{"formula": "Zr3S4Se2", "sg": "No. 164", "case": "Te_{Se}, site fraction 1/14", "xc": "HSE06+D3(BJ)", "calculated max. energy gap near E_F [eV]": 1.064, "calculated occupied-unoccupied gap [eV]": 1.064}
{"formula": "Hg10SSeTe8", "sg": "No. 1", "case": "neutral V_{Te} (site 3 of 8), supercell size: 40 atoms", "xc": "HSEsol", "calculated occupied-unoccupied gap [eV]": 0.061}
{"formula": "tin monosulfide (SnS)", "sg": "No. 19", "case": "(010) face, 14.8-Å-thick slab", "xc": "r²SCAN+SOC", "remark": "doubtful: it includes the strain energy of another functional's geometry", "surface energy σ [J m⁻²]": 0.33}
{"formula": "Po3Se", "sg": "Im-3m", "xc": "DFT-PBEsol", "ΔE_f [eV per atom]": 0.06}
{"formula": "WSnS2Te2", "sg": "Cm", "case": "sheet, 3 layers", "xc": "HSE12s", "calculated VBM–CBM gap [eV]": 0.00}
{"formula": "YCuAs2", "sg": "I4/mmm", "xc": "SevenNet-l3i5 (machine-learned potential)", "wavenumber of the lowest-lying optical phonon at the Brillouin zone centre (negative if imaginary) [cm^-1]": -60.87}
{"formula": "Nb-Mo-Al compound NbMo11Al4", "sg": "No. 121", "case": "neutral V_{Mo} (site 1 of 3), supercell size: 32 atoms", "xc": "DFT (r2SCAN)", "mean radial displacement of the defect's first coordination shell (positive outward) [angstrom]": -0.004, "maximum change in position of a host atom [angstrom]": 0.072}
{"formula": "lithium lanthanum germanide LiLaGe2", "sg": "No. 62", "case": "neutral V_{Ge} (4-fold site), 32-atom simulation cell, with respect to the elemental phases", "xc": "DFT-PBEsol", "ΔE_f [eV]": 1.83}